Calculated properties

Task: estimate the r²SCAN result for the (111) face of nickel arsenide (Ni2As) in No. 225 (15.6 Å thick film).
Answer: density of states within about 0.2 eV of the Fermi level 0.806 states/eV per atom

Q: What does TM give for intermetallic PtPd5 in No. 12?
A: The density of states within about 0.2 eV of the Fermi level is 2.106 states/eV per atom.